{"compound": "TiNbC", "space_group": "P-3m1, No. 164", "system": "ordered P-3m1 structure with 25% unlike-atom pairs", "method": "SOGGA11", "calculated band gap [eV]": 0.0}
{"compound": "In3Ga2P4As", "space_group": "I-4m2, No. 119", "system": "at p = 3 GPa", "method": "B1WC", "calculated band gap [eV]": 1.6}
{"compound": "CsCrTe2", "space_group": "R3m, No. 160", "system": "at p = 0.5 GPa", "method": "MN15", "calculated band gap [eV]": 1.7}
{"compound": "GeSc4Se7", "space_group": "P-3m1, No. 164", "method": "M08-HX", "calculated band gap [eV]": 3.6}
{"compound": "Hf2SnS2Se4", "space_group": "P3m1, No. 156", "system": "at p = 1 GPa", "method": "LDA", "calculated band gap [eV]": 0.2}
{"compound": "Cs2La2Bi2S", "space_group": "I4/mmm, No. 139", "method": "r2SCAN", "calculated band gap [eV]": 0.0}
{"compound": "Rb3SeO4F", "space_group": "I4/mcm, No. 140", "system": "cell parameters taken from K3SeO4F", "method": "HSE06", "calculated band gap [eV]": 6.5}
{"compound": "Y2MnFe3Ge4", "space_group": "C222", "method": "vdW-DF2", "calculated band gap [eV]": 0.0}